First-principles data

| crystal | symmetry | method | result |
|---|---|---|---|
| Li$_{6}$AgPdGa$_{4}$Al$_{6}$ | P$\bar{6}$2m | optB88-vdW | theoretical band gap 0.00 eV |
| intermetallic Hf$_{5}$Ru$_{6}$Sn | Immm | r²SCAN | electronic density of states near the Fermi level (within about 0.4 eV) 0.150 states/eV per atom |